Calculated properties

Ta3VO10 (Pm, #6), +3% equibiaxial strain in (001), other strain components zero
functional: PET-MAD-S 1.6 (machine-learned potential)
energy relative to the unstrained structure: 24.00 meV atom⁻¹
average in-plane stress (tensile positive): 8.624 GPa